Calculations on Nb3B2 (space group P4/mbm) with AM05 (remark: doubtful: it includes the strain energy of another functional's geometry) yield a ΔE_f of -0.7 eV atom⁻¹.

Calculations on CdSnBiSb (space group Cm) with HISS yield a computed E_gap of 0.0 eV.

With optB88-vdW, we obtain for Ti3Mo2Al (space group P4/mmm) a N(E) within ~0.4 eV of E_F of 1.019 states/eV per atom.

Calculations on TiVP (space group Pmmn) with DFT (PBEsol) (remark: without LO-TO splitting) yield a highest-frequency Γ mode without LO–TO splitting of 412 1/cm.